Calculated properties

SnSi4CGe4 [Imm2] / r²SCAN / volume: 20.1 Å³ per atom
NiW₅ [Cmmm], at 7.5 gigapascals / GGA-PBEsol / volume: 14.6 Å³ per atom